Computed values

According to r²SCAN, a substitutional germanium impurity at the silicon site in N4SiSnZn2 (space group Pmn21, no. 31) (1 in 4) has a computed widest DOS gap near the Fermi level E_F of 1.494 eV and a computed energy gap between occupied and unoccupied states of 1.494 eV.

At the evGW@r²SCAN level, Sc substituting for Ti in MgZrTiO5 (space group Cmc21) (1 in 6) shows a computed widest DOS gap near the Fermi level E_F of 3.694 eV and a computed energy gap between occupied and unoccupied states of 2.896 eV.

At the revPBE0 level, Cd substituting for Tl in Tl2ZrBr6 (space group R-3) (1 in 8) shows a computed widest DOS gap near the Fermi level E_F of 2.281 eV, a computed energy gap between occupied and unoccupied states of 1.650 eV, a total spin magnetic moment of the cell of 1 μ_B and a maximum atom-resolved spin moment of 0.326 μ_B.

Experiment gives undoped Ga0.25Al0.75As (alloy, F-43m) a band gap of 2.0 eV (300 K, indirect, Schottky barrier photoresponse). According to PBEsol+D3, a neutral Al vacancy (site 2 of 6) in GaAl3As4 (space group R3m) (48-atom cell) has a computed widest DOS gap near the Fermi level E_F of 0.790 eV and a computed energy gap between occupied and unoccupied states of 0.000 eV.